Calculated properties

At the PBE0@PBE level, a two-dimensional (2D) nanosheet of AlGa7Te4Se4 shows a computed band gap of 2.64 eV.
At the MACE-MPA-0 (machine-learned potential) level, ZnSiN2 (zinc silicon nitride) [P3m1, trigonal] shows a shear modulus (Hill average) of 87.13 GPa, a Young's modulus (Hill average) of 222.3 GPa, an elastic constant C11 of 289.1 GPa, an elastic constant C12 of 105.1 GPa, an elastic constant C13 of 76.16 GPa and an elastic constant C33 of 401.6 GPa.
According to revPBE, Pt2Si (diplatinum silicide) [I4/mmm, tetragonal] has a density of states within about 0.2 eV of the Fermi level of 0.255 states/eV per atom and a mean Fermi velocity of 10.54 10⁵ m/s.
According to HSE, a sheet of Hf4P2Se3SCl2 (remark: doubtful: it includes the strain energy of another functional's geometry) has an energy of mixing from Hf2PS2Cl and Hf2PSe2Cl as such sheets of 0.737 meV/atom.